Simulation summary

At the r²SCAN level, B2 HfPt (space group Pm3̄m) shows a scattering efficiency per unit path length and solid angle of the strongest Raman peak of 0 ×10⁻⁹ per cm per sr and a total Raman efficiency S_tot of 0 ×10⁻⁹ per cm per sr.